First-principles data

SiC: 4H-SiC with 2 C and 1 O added, and 1 Si removed, structure 458d84
functional: PBEsol
energy from the start: -0.86 eV

ZrVGe [I4/mmm]
functional: r2SCAN+rVV10
volume: 17 Å³/atom